Calculated properties

tetragonal CS$_2$ in P4$_2$/mnm, tetragonal, at 1.5 gigapascals / MS2 / electron effective mass m* 0.95 mₑ
trigonal CdS in P3m1, trigonal / mBJ / electron effective mass m* 0.25 mₑ; vs experimental value: CdS (P63mc): electron mass = 0.2 m_e (0 K)
Cd3Mg3S2Se4 in P3m1, -3% uniaxial strain along [11-20], other dimensions held / PBEsol / electron effective mass m* 0.15 mₑ
triclinic C$_{14}$H$_{12}$N$_2$O$_4$ in P-1, triclinic / LDA (remark: doubtful) / electron effective mass m* 2.98 mₑ
BeCdZnSe3 in Imm2 / PBEsol / electron effective mass m* 0.12 mₑ
monoclinic Pb$_4$SbBr$_5$ in C2/m, monoclinic / GLLB-SC / electron effective mass m* 0.24 mₑ
Cu2Sb2O2SSe in P4mm / r2SCAN+D4 / electron effective mass m* 0.24 mₑ
rhombohedral SrPdBr$_6$ in R-3m, rhombohedral / r2SCAN (remark: doubtful) / electron effective mass m* 0.23 mₑ
monoclinic C$_6$F$_4$I$_2$ in P2$_1$/c, monoclinic / optB88-vdW / electron effective mass m* 0.73 mₑ
A-type Y$_2$O$_3$ / mBJ / electron effective mass m* 0.90 mₑ
CF$_4$ phase II, at 1.5 gigapascals / r2SCAN+D3(BJ) / electron effective mass m* 0.65 mₑ
monoclinic C$_5$FeSe$_5$ in C2/c, monoclinic, +2% (100) biaxial strain, out-of-plane dimension fixed / r2SCAN+rVV10 (remark: doubtful) / electron effective mass m* 2.82 mₑ